Computed values

* HfSn3O8 (Cmmm), -1% (001) biaxial strain: HSE06@PBE calculated band-gap energy 3.42 eV
* ZrSSe, sheet: r²SCAN calculated band-gap energy 0.96 eV
* VRu2TaO8 (Cmm2): r²SCAN calculated band-gap energy 0.00 eV
* SbFeO2F2 (C2/c): r²SCAN (remark: doubtful) calculated band-gap energy 1.08 eV
* wurtzite AlSb, (0001) plane strained biaxially by +1.5%, remaining dimensions unchanged: AM05 calculated band-gap energy 0.82 eV [measured: unstrained AlSb (phase not stated): band gap = 1.6 eV (indirect, conduction minimum at X)]
* rorisite (CaFCl) (P4/nmm), +3.6% biaxial strain in the (100) plane, other dimensions held: revPBE calculated band-gap energy 5.75 eV
* Ba2CaOsO6 (Fm-3m): HSEsol calculated band-gap energy 0.00 eV
* Au8O3S (P-42m): LDA calculated band-gap energy 0.38 eV